{"formula": "B20 CoSi", "sg": "P213", "xc": "LDA", "remark": "doubtful: it includes the strain energy of another functional's geometry", "heat of formation [eV per atom]": -0.6, "observed": "formation enthalpy = -100.4 kJ/mol (298 K)"}
{"formula": "zinc-blende NbN", "sg": "F-43m", "case": "(110) surface, 16.8 Å film", "xc": "r²SCAN", "electronic density of states near the Fermi level (within about 0.2 eV) [states/eV per atom]": 0.381}
{"formula": "K₂Se₃", "sg": "Cc", "case": "neutral missing selenium atom (VSe) (7-fold site), 30-atom cell", "xc": "HSE06@PBE", "computed largest eigenvalue gap in the neighborhood of the Fermi level [eV]": 1.575, "computed HOMO-LUMO gap [eV]": 1.575}
{"formula": "ordered Cd₀.₅Hg₀.₅S₀.₅Te₀.₅", "sg": "R3m", "xc": "GGA-PBEsol", "remark": "doubtful", "shear modulus (VRH average) [GPa]": 13.18, "aggregate Young's modulus Y (VRH) [GPa]": 36.21, "stiffness matrix element C11 [GPa]": 67.65, "stiffness matrix element C12 [GPa]": 38.79, "stiffness matrix element C13 [GPa]": 34.01, "stiffness matrix element C33 [GPa]": 81.16}